First-principles data

monoclinic HfO₂ (P2₁/c, monoclinic), O-site Br, charge +2, spin 1/2, on the O site with 3 Hf at a mean 2.08 Å, about C1 symmetry, nucleus: O with 3 Hf at 2.09 to 2.16 Å, 4.42 Å from the atom with the most spin; HSE06 hybrid DFT (remark: this charge is never the stable one); isotropic hyperfine interaction with the oxygen-17 nucleus: -4.71 MHz; ¹⁷O anisotropic HFCC A_aniso (A∥ = A_iso + 2A_aniso): -4.20 MHz; quadrupolar coupling constant χ of oxygen-17: -1.55 MHz; electric field gradient asymmetry parameter: 0.51; ∫(ρ↑ − ρ↓) dV over the atom's Voronoi cell: 0.024 electrons; s-orbital spin population in the atom's PAW sphere: 0.001 electrons